compound, symmetry, case, functional, result
InAl2CrS6, #15, -, DFT-r2SCAN, calculated band gap 1.39 eV
CrTiSe3, #11, -, DFT-r2SCAN, states at the Fermi level per eV per atom of its element (Cr 3d) 0.20; states at the Fermi level per eV per atom of its element (Ti 3d) 0.55; states at the Fermi level per eV per atom of its element (Se 4p) 0.063
NbMnNi2, #123, -, DFT-r2SCAN, interband ε2 (0.5 eV) 41; interband ε2 (0.75 eV) 44; interband ε2 (1 eV) 31; interband ε2 (1.25 eV) 31; interband ε2 (1.5 eV) 41; interband ε2 (2 eV) 38
Ca2Ir2Sn3, #12, Mössbauer signal from 193Ir nuclei, DFT-r2SCAN, isomer shift against Ir metal (Ir) -0.27 mm/s
HfVZn4, #216, -, DFT-r2SCAN, nearest neighbours (Zn–Zn) 2.52 Å; nearest neighbours (Hf–Zn) 2.95 Å; nearest neighbours (V–Zn) 2.95 Å
Y2Au4ZnGa3, P-4m2, -, DFT-r2SCAN, states at the Fermi level 0.45 per eV per atom
C30H22Co2N4O10, #2, -, r²SCAN+rVV10, "electrons per atom (filled shells, N 2p) 3.4; band centre from the valence band top (filled shells, N 2p) -5.22 eV; electrons per atom (filled shells, H 1s) 0.6; band centre from the valence band top (filled shells, H 1s) -6.85 eV; electrons per atom (filled shells, Co 3d) 7.2; band centre from the valence band top (filled shells, Co 3d) -1.77 eV"
Cu2GaTeS2, #9, -, DFT-r2SCAN, states at Fermi level with spin-orbit coupling 0.52 per eV per atom